DFT results

According to r2SCAN+U, La2MgMnO6 (#148) has an enthalpy of formation of -3.2 eV/atom.